Relaxed structures from a DFT study of Co on Hf's site at the I2 stacking fault on (0001) in Hf (P63/mmc)

They can include metastable forms and reference structures, such as a clean host or a free molecule. Learned potentials proposed many of the starting structures, and made any amorphous part.

A guest at one site (CoHf119, net moment 1.3 μB), relaxed in r2SCAN:
120
Lattice="9.5955 -5.54 0 0 11.08 0 -1.5993 -0.9233 25.3368" pbc="T T T"
Hf 6.403 -3.693 2.492
Hf 1.616 -0.915 2.497
Hf 4.794 -0.919 2.489
Hf 8.004 -0.924 2.479
Hf 0.019 1.852 2.497
Hf 3.214 1.852 2.546
Hf 6.393 1.855 2.49
Hf 1.604 4.606 2.489
Hf 4.806 4.604 2.49
Hf 8.005 4.618 2.482
Hf 0.007 7.387 2.492
Hf 3.204 7.389 2.479
Hf 4.8 -2.754 5.001
Hf 8.011 -2.778 5.003
Hf -0.017 -0.013 4.995
Hf 6.42 -0.013 4.982
Hf 4.774 2.752 5.047
Hf 7.989 2.761 5.003
Hf 0.018 5.529 5.001
Hf 6.388 5.533 5.003
Hf 3.202 5.561 4.982
Hf 1.603 8.321 5.003
Hf 3.213 0.041 5.06
Hf 1.646 2.757 5.06
Hf 6.391 -3.689 7.531
Hf 1.566 -0.896 7.522
Hf 4.83 -0.883 7.524
Hf 8.026 -0.937 7.534
Hf 0.009 1.799 7.522
Hf 6.373 1.791 7.52
Hf 1.653 4.62 7.524
Hf 4.74 4.618 7.52
Hf 7.962 4.593 7.531
Hf 0.003 7.374 7.531
Hf 3.205 7.414 7.534
Co 2.746 1.583 7.568
Hf 3.201 0.017 9.997
Hf 1.618 2.758 9.996
Hf 4.788 2.761 10.006
Hf 4.807 -2.751 10.069
Hf 8.01 -2.79 10.069
Hf -0.023 -0.016 10.068
Hf 6.431 -0.021 10.076
Hf 7.983 2.746 10.059
Hf 0.024 5.534 10.069
Hf 6.372 5.535 10.059
Hf 3.2 5.575 10.077
Hf 1.592 8.327 10.069
Hf 7.991 -4.623 12.636
Hf 6.404 -1.853 12.641
Hf 3.203 -1.827 12.603
Hf 1.608 0.925 12.587
Hf 4.793 0.925 12.588
Hf 8.008 0.923 12.636
Hf 0.022 3.682 12.603
Hf 3.2 3.683 12.588
Hf 6.379 3.679 12.591
Hf 1.6 6.467 12.641
Hf 4.806 6.468 12.636
Hf -0.005 9.227 12.636
Hf 3.2 1.844 15.15
Hf 6.4 -3.696 15.185
Hf 1.6 -0.922 15.164
Hf 4.799 -0.92 15.165
Hf 8.008 -0.93 15.175
Hf 0.005 1.842 15.164
Hf 6.394 1.844 15.164
Hf 1.605 4.611 15.165
Hf 4.797 4.61 15.164
Hf 7.989 4.609 15.172
Hf 0.003 7.386 15.185
Hf 3.202 7.394 15.174
Hf 8.003 -4.618 17.712
Hf 3.203 -1.847 17.708
Hf 6.401 -1.845 17.712
Hf 1.606 0.924 17.704
Hf 4.801 0.925 17.706
Hf 7.998 0.922 17.712
Hf 0.005 3.692 17.708
Hf 3.204 3.69 17.706
Hf 6.402 3.693 17.706
Hf 1.606 6.461 17.712
Hf 4.801 6.461 17.712
Hf 0.005 9.235 17.712
Hf 6.401 -3.695 20.236
Hf 1.603 -0.923 20.233
Hf 4.801 -0.924 20.232
Hf 8 -0.925 20.236
Hf 0.005 1.844 20.233
Hf 3.202 1.845 20.233
Hf 6.4 1.845 20.233
Hf 1.604 4.615 20.232
Hf 4.8 4.614 20.233
Hf 7.999 4.615 20.234
Hf 0.003 7.386 20.236
Hf 3.202 7.386 20.236
Hf 8.004 -4.616 22.769
Hf 3.202 -1.845 22.769
Hf 6.401 -1.847 22.768
Hf 1.605 0.923 22.774
Hf 4.803 0.925 22.768
Hf 8.002 0.925 22.77
Hf 0.006 3.691 22.768
Hf 3.205 3.693 22.768
Hf 6.404 3.694 22.767
Hf 1.604 6.462 22.768
Hf 4.805 6.463 22.77
Hf 0.007 9.234 22.769
Hf 3.205 -3.693 25.291
Hf 6.405 -3.698 25.295
Hf -1.593 -0.923 25.292
Hf 1.603 -0.92 25.298
Hf 4.8 -0.923 25.289
Hf 0.008 1.843 25.298
Hf 3.199 1.844 25.297
Hf 6.4 1.844 25.291
Hf -1.592 4.617 25.291
Hf 1.603 4.614 25.289
Hf 4.8 4.616 25.291
Hf 0.003 7.391 25.294

A guest at one site (CoHf119, net moment 2.3 μB), relaxed in r2SCAN:
120
Lattice="9.5955 -5.54 0 0 11.08 0 -1.5993 -0.9233 25.3368" pbc="T T T"
Hf 6.4 -3.694 2.478
Hf 1.598 -0.921 2.479
Hf 4.798 -0.919 2.486
Hf 7.995 -0.925 2.486
Hf 0.001 1.845 2.479
Hf 3.198 1.846 2.477
Hf 6.402 1.846 2.485
Hf 1.603 4.615 2.486
Hf 4.8 4.621 2.485
Hf 7.999 4.618 2.48
Hf 0.001 7.389 2.478
Hf 3.196 7.387 2.486
Hf 4.797 -2.771 4.996
Hf 8.004 -2.773 5.009
Hf 3.191 -0.005 5.01
Hf 6.397 -0.001 5.013
Hf 1.591 2.766 5.01
Hf 4.797 2.77 4.995
Hf 7.995 2.78 5.009
Hf -0.001 5.54 4.996
Hf 3.198 5.54 5.013
Hf 6.405 5.535 5.009
Hf 1.6 8.318 5.009
Hf -0.001 0 5.055
Hf 6.379 -3.682 7.518
Hf 4.784 -0.924 7.545
Hf 8.005 -0.935 7.546
Hf 3.219 1.859 7.517
Hf 6.404 1.861 7.545
Hf 1.592 4.605 7.545
Hf 4.814 4.616 7.545
Hf 0.001 7.366 7.518
Hf 3.193 7.4 7.546
Hf 1.557 -0.898 7.556
Hf 0.001 1.797 7.556
Hf 8.04 4.642 7.557
Hf 4.805 -2.774 10.078
Hf 7.999 -2.779 10.064
Co 0 0 10.101
Hf 3.186 0.002 10.065
Hf 6.396 0 10.071
Hf 1.594 2.759 10.065
Hf 4.79 2.765 10.078
Hf 8.003 2.779 10.063
Hf 0 5.548 10.078
Hf 3.198 5.54 10.071
Hf 6.409 5.542 10.063
Hf 1.593 8.318 10.064
Hf 8.007 -4.622 12.605
Hf 3.225 -1.86 12.646
Hf 6.421 -1.859 12.62
Hf 1.591 0.919 12.604
Hf 4.775 0.91 12.621
Hf 7.997 0.951 12.62
Hf 0.001 3.723 12.646
Hf 3.176 3.681 12.621
Hf 6.373 3.679 12.646
Hf 1.601 6.49 12.62
Hf 4.822 6.45 12.62
Hf 0 9.245 12.605
Hf 1.592 -0.919 15.142
Hf 0 1.839 15.142
Hf 8.002 4.62 15.141
Hf 6.412 -3.702 15.151
Hf 4.804 -0.926 15.176
Hf 7.995 -0.918 15.176
Hf 3.181 1.837 15.152
Hf 6.391 1.843 15.175
Hf 1.599 4.623 15.176
Hf 4.791 4.614 15.175
Hf 0 7.404 15.151
Hf 3.203 7.383 15.176
Hf 8.001 -4.617 17.706
Hf 3.196 -1.843 17.709
Hf 6.397 -1.847 17.706
Hf 1.597 0.922 17.705
Hf 4.799 0.925 17.706
Hf 7.999 0.924 17.705
Hf 0.002 3.689 17.709
Hf 3.201 3.694 17.706
Hf 6.403 3.697 17.71
Hf 1.599 6.464 17.706
Hf 4.8 6.465 17.705
Hf 0.002 9.237 17.706
Hf 6.397 -3.694 20.227
Hf 1.599 -0.923 20.228
Hf 4.798 -0.924 20.23
Hf 7.996 -0.925 20.227
Hf 0 1.846 20.228
Hf 3.196 1.846 20.225
Hf 6.396 1.847 20.229
Hf 1.599 4.617 20.23
Hf 4.797 4.616 20.229
Hf 7.996 4.617 20.227
Hf -0.001 7.387 20.227
Hf 3.197 7.387 20.227
Hf 7.997 -4.616 22.762
Hf 3.2 -1.847 22.764
Hf 6.399 -1.846 22.763
Hf 1.602 0.925 22.761
Hf 4.798 0.924 22.763
Hf 7.997 0.923 22.761
Hf 0.001 3.695 22.764
Hf 3.199 3.694 22.763
Hf 6.399 3.695 22.763
Hf 1.601 6.464 22.763
Hf 4.798 6.465 22.761
Hf 0 9.234 22.762
Hf 6.396 -3.693 25.287
Hf 1.599 -0.923 25.287
Hf 4.798 -0.924 25.289
Hf 7.995 -0.924 25.286
Hf 0 1.847 25.287
Hf 3.199 1.847 25.286
Hf 6.397 1.847 25.287
Hf 1.599 4.617 25.289
Hf 4.798 4.616 25.287
Hf 7.996 4.617 25.293
Hf -0.001 7.386 25.287
Hf 3.197 7.386 25.286
